| compound | space group | functional | Pu magnetic moment [μ_B] |
|---|---|---|---|
| monoclinic O12 P4 Pu1 | C2/m | r²SCAN+U | 3.61 |